Computed values

crystal; space group; system; theory; remark; result
Na7GdBe8GaO4(AsO4)7; C2; -; HSE; -; calculated bandgap energy 5.22 eV
Li2Ba2(O2)3; P-1; -; r²SCAN; -; "crystallographic density Dx 4.63 g/cc; formation energy with respect to competing phases 65 meV atom⁻¹; cohesive energy of the solid 4.23 eV atom⁻¹"
Ca2NiAu; Amm2; (001) surface, no spin; r²SCAN; -; surface formation energy 0.56 J m-2
Nb7Ru6B8; Pm; neutral missing Nb atom (V_Nb); r²SCAN; -; change in total supercell magnetisation on introducing a vacancy -0.16 μB
Zr3Si2C2; P-3m1; (10-12)-oriented surface; GGA-PBEsol; -; vacuum work function 3.70 eV
LiPtAsS2; P2_1; -; rev-vdW-DF2; -; calculated bandgap energy 1.50 eV
Sc2TaW5Re; I4mm; -; r²SCAN; -; "crystallographic density Dx 14.45 g/cc; formation energy with respect to competing phases 53 meV atom⁻¹; cohesive energy of the solid 7.11 eV atom⁻¹; electronic density of states at the Fermi level N(EF) 0.35 per eV per atom"
La2Te2O7; Fd-3m; (111) surface; r²SCAN; perhaps lowered by a distortion; surface formation energy 0.26 J m-2